CaZn2S2Te (Imm2)
functional: PBE
hole mass (harmonic mean over directions): 0.863 m_e

Hf2Ta (P-3m1)
functional: PBE
lattice constant a: 3.104 Å
lattice constant c: 15.20 Å
density: 14.09 g/cm³
mean distance to the nearest neighbour: 3.059 Å

PZT 50/50 (Imm2)
functional: MACE-MPA-0 (machine-learned potential)
volume: 14.1 Å³/atom

Ge2PBr, atomically thin sheet, uniaxial Δa/a0 = -1.2%, with a the shortest lattice vector
functional: LDA
mean electron effective mass: 0.46 m_e

SiGe (R-3m)
functional: LDA
calculated smallest direct gap: 0.889 eV

cubic cesium lead trichloride
functional: PET-OMat-S (machine-learned potential)
longitudinal speed of sound in a polycrystal: 2.961 km/s
transverse speed of sound in a polycrystal: 1.544 km/s
elastic Debye temperature: 153.4 K
expt.: longitudinal speed of sound = 2.594 km/s (cubic perovskite, single crystal, 323 K, isotropic Hill average from single-crystal elastic constants, ultrasonic pulse), transverse speed of sound = 1.166 km/s (cubic perovskite, single crystal, 323 K, isotropic Hill average from single-crystal elastic constants, ultrasonic pulse), Debye temperature = 119 K (cubic perovskite, single crystal, 323 K, from elastic constants, isotropic Hill average from single-crystal elastic constants, ultrasonic pulse)

Na2LiNi3O6 (P-1), -3% biaxial strain in the (010) plane
functional: PBEsol
net magnetic moment: 0.25 μB/atom

Ti4HfCN4 (R3m), -0.75% biaxial strain in the (0001) plane
functional: PET-OMat-S (machine-learned potential)
volume: 10.1 Å³/atom

LiCrO2 (C2/m)
functional: HSE06
calculated band gap: 4.67 eV

AlGa2P3 (Cc), +0.75% [001] uniaxial strain
functional: PBEsol
energy relative to the unstrained cell: 0.446 meV/atom
uniaxial stress, positive in tension: 0.994 GPa

Hf2BaO5 (C2/m)
functional: PBEsol
lattice constant a: 18.14 Å
lattice constant b: 4.079 Å
lattice constant c: 9.743 Å
density: 8.130 g/cm³
mean distance to the nearest neighbour: 2.081 Å
β of the conventional cell: 102.5 °

bismuth monobromide (C2/m), keeping the BiI lattice
functional: rVV10
calculated band gap: 0.23 eV